DFT results

When a (10-10)-oriented film of InPdTi (~8 Å thick, outermost In replaced by Ga) is calculated with optB88-vdW, the density of states within about 0.2 eV of the Fermi level is 0.965 states/eV per atom. When the (1 1 0) face of La$_{2}$Sr [I4/mmm] (5.3 Å slab) is calculated with r2SCAN (remark: doubtful), the density of states within about 0.2 eV of the Fermi level is 1.633 states/eV per atom. We ran r2SCAN on a Sr$_\text{La}$ center in Cs$_{3}$I$_{6}$La [P4$_{2}$/m] (1-in-4 replacement) and found that its net spin moment of the cell is 1 μB and its largest spin moment on one atom is 0.166 μB. We ran HLE16 on the (0 1 0) face of FHfS$_{2}$Tl [P2$_{1}$/m] (3.6 Å slab) and found that its electron affinity is 5.14 eV. When Cd$_{2}$Mg$_{2}$S$_{3}$Se [Pmmm] is calculated with LDA, the transverse speed of sound in a polycrystal is 3.065 km/s and the elastic Debye temperature is 380.1 K. When a P$_\text{N}$ center (3-fold site) in N$_{4}$Th$_{3}$ [R-3m] (3.57% P-doped) is calculated with HSE06, the lattice constant a is 3.876 Å, the lattice constant c is 27.69 Å, the mean distance from the doped site to its 3 nearest neighbours is 2.828 Å and the change in volume per atom is 2.164 %. We ran r2SCAN+SOC on the (1 0 1) face of RhRu$_{4}$Ti$_{5}$ [P4/mmm] (12.0 Å slab) (remark: doubtful: it includes the strain energy of another functional's geometry) and found that its surface energy is 2.94 J/m². We ran r2SCAN on the (0 0 1) face of GaNb [I4$_{1}$/amd] (4.9 Å slab) and found that its mean distance to the nearest neighbour is 2.588 Å, its distance between the film's outermost nuclei is 2.385 Å and its shortest distance between two atoms is 2.588 Å.